First-principles data

When ordered MgGe0.5Si0.5N2 [Pmn2_1, no. 31] is calculated with Boltzmann equation in r2SCAN, the fraction of the phonon thermal conductivity carried by interband tunneling at room temperature (r2SCAN BTE) is 0.37 %, the ratio of maximum to minimum directional lattice thermal conductivity at room temperature from the Boltzmann transport equation with the r2SCAN functional is 1.67, the minimum over directions of the lattice thermal conductivity κl at room temperature from r2SCAN Boltzmann transport is 44.98 W m⁻¹ K⁻¹, the r2SCAN BTE mode-averaged phonon linewidth normalized by frequency at room temperature is 0.41 % and the r2SCAN direction-averaged lattice thermal conductivity κL at room temperature is 63.5 W m⁻¹ K⁻¹.
When Zr2TcCo [Fm-3m, no. 225] is calculated with DFT (r2SCAN), the volume is 17.1 Å³ per atom.
When AgMg2GaS4 [I-42m] (temperature: 600, carriers: holes, doping: 19) is calculated with DFT (r2SCAN), the P-wave modulus M as provided to AMSET is 91 GPa.
We ran r2SCAN+rVV10 on Ba2Zn2Sb2O [P6_3/mmc, no. 194] and found that its ρ is 6.04 g cm⁻³, its decomposition energy ΔEd (compound minus competing phases) is -60 meV/atom and its E_coh is 3.66 eV per atom.
When a (2 0 -1) slab of La4Ti5Si4O22 [C2/m, no. 12] is calculated with DFT (r2SCAN), the surface energy is 1.38 J/m^2.
When In4Sb2S9 [P-3c1] is calculated with hybrid DFT (HSE06), the computed minimum direct band gap is 1.54 eV.
We ran hybrid DFT (HSE06) on ordered In0.875Al0.125As [F-43m, no. 216] and found that its minimum direct CB1–CB2 splitting near the CBM (HSE06, up to 5 eV) is 0.88 eV.
When Al4Bi3As [P-43m, no. 215] is calculated with r2SCAN+rVV10, the computed E_gap is 0.44 eV.